Computed values

monoclinic polymorph of HfO2 (space group P21/c), epitaxially strained to the (001) plane of the polar phase at -2% biaxial strain, in its own lowest-energy orientation
functional: r2SCAN
remark: not checked against measurements
energy relative to the polar Pca21 film: -52.6 meV per formula unit

magnesium-doped tetragonal HfO2 (space group P42/nmc) with Mg on 3.12% of its cation sites and compensating vacancies on 1.56% of its O sites, epitaxially strained to the (001) plane of the polar phase at 0% biaxial strain, in its own lowest-energy orientation, single Hf31MgO63 SQS
functional: r2SCAN
remark: the same calculation in r2SCAN+rVV10 missed its lab check; the tetragonal cell is distorted, and is tetragonal only on average
energy relative to the polar Pca21 film: 60.6 meV per formula unit

scandium-doped tetragonal Hf0.5Zr0.5O2 (space group P42/nmc) with Sc on 6.25% of its cation sites and compensating vacancies on 1.56% of its O sites, epitaxially strained to the (001) plane of the polar phase at -1% biaxial strain, in its own lowest-energy orientation, single Hf15Zr15Sc2O63 SQS
functional: LDA
remark: the same calculation in r2SCAN+rVV10 missed its lab check
energy relative to the polar Pca21 film: 18.1 meV per formula unit

polar orthorhombic (Pca21) Hf0.5Zr0.5O2 with Ga on 6.25% of the cation sites and compensating vacancies on 1.56% of the O sites, clamped to the polar phase's (111) plane at -1% biaxial strain, in its own lowest orientation, one quasi-random Hf15Zr15Ga2O63 cell
functional: LDA
remark: not checked against measurements
energy relative to the polar Pca21 film: 0.0 meV per formula unit

monoclinic (P21/c) HfO2 with uncompensated vacancies on 1.56% of the O sites, clamped to the polar phase's (111) plane at +2% biaxial strain, in its own lowest orientation, Hf32O63 cell
functional: HSE06 on r²SCAN+rVV10 geometries
remark: not checked against measurements
energy relative to the polar Pca21 film: 0.1 meV per formula unit

vacancy-compensated Sr-doped HfO2 in the antipolar Pbca structure, 3.12% Sr on cation sites, 1.56% V_O on O sites, epitaxially strained to the (001) plane of the polar phase at 0% biaxial strain, in its own lowest-energy orientation, single Hf31SrO63 SQS
functional: r²SCAN+rVV10
remark: not checked against measurements
energy relative to the polar Pca21 film: -18.3 meV per formula unit

barium-doped tetragonal HfO2 (space group P42/nmc) with Ba on 3.12% of its cation sites and compensating vacancies on 1.56% of its O sites, epitaxially strained to the (111) plane of the polar phase at +3% biaxial strain, in its own lowest-energy orientation, single Hf31BaO63 SQS
functional: HSE06 on r²SCAN+rVV10 geometries
remark: the same calculation in r2SCAN+rVV10 missed its lab check; the tetragonal cell is distorted, and is tetragonal only on average
energy relative to the polar Pca21 film: 15.9 meV per formula unit

monoclinic Hf0.5Zr0.5O2, space group P21/c, with Ge substituted on 6.25% of the cation sublattice, epitaxially strained to the (111) plane of the polar phase at -2% biaxial strain, in its own lowest-energy orientation, single Hf15Zr15Ge2O64 SQS
functional: LDA
remark: not checked against measurements; the monoclinic phase is strongly distorted
energy relative to the polar Pca21 film: -17.5 meV per formula unit

polar orthorhombic (Pca21) Hf0.5Zr0.5O2 with La on 6.25% of the cation sites and compensating vacancies on 1.56% of the O sites, clamped to the polar phase's (111) plane at +3% biaxial strain, in its own lowest orientation, one quasi-random Hf15Zr15La2O63 cell
functional: HSE06 on r²SCAN+rVV10 geometries
remark: not checked against measurements
energy relative to the polar Pca21 film: 0.0 meV per formula unit

antipolar orthorhombic (Pbca) Hf0.5Zr0.5O2 with Ca on 3.12% of the cation sites and compensating vacancies on 1.56% of the O sites, clamped to the polar phase's (111) plane at -2% biaxial strain, in its own lowest orientation, one quasi-random Zr16Hf15CaO63 cell
functional: HSE06 on r²SCAN+rVV10 geometries
remark: not checked against measurements
energy relative to the polar Pca21 film: -16.3 meV per formula unit

Ba-substituted m-phase ZrO2 (P21/c) with a Ba cation fraction of 3.12% and a compensating O-vacancy fraction of 1.56%, epitaxially strained to the (001) plane of the polar phase at -1% biaxial strain, in its own lowest-energy orientation, single Zr31BaO63 SQS
functional: PBEsol
remark: not checked against measurements
energy relative to the polar Pca21 film: -29.0 meV per formula unit

Y-substituted m-phase ZrO2 (P21/c) with an Y cation fraction of 6.25% and a compensating O-vacancy fraction of 1.56%, epitaxially strained to the (001) plane of the polar phase at -2% biaxial strain, in its own lowest-energy orientation, single Zr30Y2O63 SQS
functional: r2SCAN
remark: not checked against measurements
energy relative to the polar Pca21 film: -26.0 meV per formula unit